1. gaseous AgBr, name: silver monobromide: r2SCAN-D4//ωB97X-D3(BJ) (remark: not checked against measurements; includes a large, rough spin-orbit shift) adiabatic ionisation energy 9.41 eV
2. gaseous TeCl(OiPr), name: chloro(isopropoxo)tellurium: ωB97M-V//ωB97X-D3(BJ) (remark: not checked against measurements; the ion is at best metastable) adiabatic ionisation energy 8.14 eV
3. gaseous Mo(CO)4(NH3), name: amminetetracarbonylmolybdenum: ωB97M-V//ωB97X-D3(BJ) (remark: not checked against measurements; far from the other functionals) adiabatic ionisation energy 7.04 eV
4. gaseous nBuOH, name: 1-butanol: PBE0-D3(BJ)//ωB97X-D3(BJ) (remark: not checked against measurements) adiabatic ionisation energy to the rearranged cation 9.26 eV
5. gaseous CF3CH: ωB97M-V//ωB97X-D3(BJ) (remark: not checked against measurements) adiabatic ionisation energy to the rearranged cation 7.50 eV
6. gaseous ZrBr, name: zirconium monobromide: PBE0-D3(BJ)//ωB97X-D3(BJ) (remark: not checked against measurements; a ground state's spin is unsure) adiabatic ionisation energy 6.57 eV, VEA 0.95 eV, adiabatic electron affinity 0.99 eV
7. gaseous GaF2(C2H4), name: (ethylene)difluorogallium: ωB97M-V//ωB97X-D3(BJ) (remark: not checked against measurements) adiabatic ionisation energy 7.60 eV
8. gaseous AsEt2, name: diethylarsenic: ωB97M-V//ωB97X-D3(BJ) adiabatic ionisation energy 7.35 eV
9. gaseous ZrF, name: zirconium monofluoride: ωB97M-V//ωB97X-D3(BJ) (remark: not checked against measurements; a ground state's spin is unsure) adiabatic ionisation energy 6.77 eV, VEA 0.71 eV, adiabatic electron affinity 0.78 eV
10. gaseous SiFCl2Br, name: bromodichlorofluorosilane: r2SCAN-D4//ωB97X-D3(BJ) adiabatic ionisation energy 10.83 eV
11. gaseous Ga(CH2SiMe3)Cl, name: chloro(trimethylsilylmethyl)gallium: ωB97M-V//ωB97X-D3(BJ) (remark: not checked against measurements) adiabatic ionisation energy 6.57 eV
12. gaseous SnPhCl2, name: dichloro(phenyl)tin: ωB97M-V//ωB97X-D3(BJ) (remark: not checked against measurements) adiabatic ionisation energy 7.42 eV